{"formula": "trigonal Yb₂O₂Se (ytterbium oxyselenide)", "sg": "P3̄m1, #164", "xc": "HSE06", "median photon energy hν for optical transitions [eV]": 8.416}